Zr₁₂Sn₃VO₃₂ (space group I4̄2m)
functional: r²SCAN
modulus of elasticity in shear: 44 GPa
E: 125 GPa

mayenite electride (Ca₆Al₇O₁₆)
functional: r²SCAN
net magnetization: 0.0 μ_B/atom

Th(SeO₃)(SeO₄) (space group P2₁/c)
functional: r²SCAN
mean atomic volume: 15 Å3/atom

LiAg₃ (space group Pm3̄m), (111)-oriented surface
functional: the study of adsorption in HSE06 (starting from r2SCAN's structures)
adsorption energy E_ads of COOH calculated with the HSE06 hybrid functional: -0.64 eV
adsorption energy E_ads of HCOO calculated with the HSE06 hybrid functional: -1.91 eV
HSE06 adsorption energy difference (COOH minus HCOO): 1.273 eV

SmZrPt₆ (space group P4/mmm), (111)-oriented surface
functional: r²SCAN
E_surf: 2.0 J/m2

Nb₅AlC₂ (space group Immm)
functional: r²SCAN
modulus of elasticity in shear: 68 GPa
E: 184 GPa

Sr2Mg2Ga15 (space group R-3m), (10-11) surface
functional: r²SCAN
remark: perhaps lowered by a distortion
E_surf: 0.6 J/m2

Sb2S6O21 (space group P-1)
functional: HSE06+D3
formation energy: -1.3 eV per atom

ordered Hg₀.₇₅Zn₀.₂₅Se (space group I4̄2m)
functional: r²SCAN
mean atomic volume: 28 Å3/atom

Hf₄Os₇Ge₆ (space group Im3̄m)
functional: HSE06
theoretical Eg (direct): 0.41 eV

Na3NbO4 (space group C2/m), (010) surface
functional: r2SCAN+rVV10
ionization potential (IP): 4.5 eV

LaMg4Ir (space group Pmma)
functional: r²SCAN
mean atomic volume: 23 Å3/atom

Sr₇BiW₁₆O₄₈ (space group P1)
functional: r2SCAN+U
mean atomic volume: 14 Å3/atom

In₄SbS₃ (space group I4/mmm)
functional: r2SCAN+rVV10
net magnetization: 0.0 μ_B/atom

In₃SeS₃ (space group I4̄3m)
functional: r²SCAN
ρ: 5.30 g cm⁻³
formation energy with respect to competing phases: 72 meV per atom
cohesive energy of the solid: 3.32 eV per atom
N(EF): 0.27 per eV per atom

Cu₂CdGeSe₂S₂ (space group C2), Cr_Ge center
functional: the study of a defect (r2SCAN, against HSE06's band edges)
energy of formation of the defect with the Fermi energy at the gap centre, in the growth limit that favours it: 1.11 eV

Ruddlesden–Popper Ba₃Sn₂O₇
functional: r2SCAN+rVV10
mean atomic volume: 15 Å3/atom

ordered ZnTe₀.₅S₀.₅ (space group I4̄2d)
functional: r2SCAN+rVV10
modulus of elasticity in shear: 30 GPa
E: 78 GPa

ordered AlSb₀.₂₅As₀.₇₅ (space group P4̄3m)
functional: GGA-PBEsol
mean atomic volume: 24 Å3/atom

TiRhZn (space group P3̄m1), (112̄0)-oriented surface
functional: r²SCAN
WF: 4.3 eV

Mg₂In₂S₅ (space group P3̄m1)
functional: DD-RSH-CAM with spin-orbit coupling
theoretical Eg^dir − Eg (DD-RSH-CAM): 0.00 eV

CaNi₄Zn (space group P6̄m2)
functional: r2SCAN+rVV10
formation energy: -0.2 eV per atom

NiV₃O₈ (space group P1)
functional: r2SCAN+U
theoretical Eg (direct): 1.09 eV

SrZnO2 (space group Pnma), interstitial Ag
functional: r²SCAN
E_bind (single Ag interstitial): -4.65 eV
volume change on inserting one Ag atom: 35.4 Å³
change in total magnetization of the cell upon insertion of one Ag atom: 0.00 μ_B

4H-silicon carbide
functional: a search for surface states (r2SCAN)
remark: may differ on a face or cut of like energy
theoretical intrusion of empty surface bands into the bulk gap: 0.98 eV
theoretical band gap narrowing due to occupied surface states: 0.36 eV
theoretical total in-gap energy width of surface states: 1.34 eV

As4S5 (space group P21/m), interstitial Cl
functional: the study of a defect (r2SCAN+rVV10, against HSE06's band edges)
energy of formation of the defect with the Fermi energy at the gap centre, in the growth limit that favours it: 1.30 eV
interstitial E_f at EF = Eg/2 (elemental chemical potential): 0.10 eV

CuIn₃P₂S₂ (space group P4̄m2)
functional: r²SCAN
theoretical Eg (direct): 0.29 eV

ZrRhP (space group Pnma), (210)-oriented surface
functional: r²SCAN
WF: 4.0 eV

Nb₅B₆ (space group Cmmm), face: (0 1 0), rich: B
functional: r²SCAN
E_surf of the energetically preferred (010) termination in the B-rich limit: 2.90 J/m2
(010) work function (most stable termination, B-rich limit): 5.37 eV

CdSiAsP (space group I2₁2₁2₁)
functional: r2SCAN+D4
formation energy: -0.2 eV per atom

Ba₁₅SrZr₁₂Ti₄O₄₈ (space group Cm), (311̄)-oriented surface
functional: r²SCAN
E_surf: 1.3 J/m2

Ti₆NbRh₅ (space group Immm)
functional: r²SCAN
ρ: 8.26 g cm⁻³
formation energy with respect to competing phases: -17 meV per atom
cohesive energy of the solid: 5.86 eV per atom
N(EF): 0.59 per eV per atom